RbSr4(BO3)3 (Ama2, #40) by r2SCAN => compression modulus 84 GPa
B2 ruthenium monosilicide by r2SCAN => compression modulus 281 GPa
V2O3F3 (P1, #1) by r2SCAN+U => compression modulus 32 GPa
CuZnRuO4 (Imma) by r2SCAN => compression modulus 169 GPa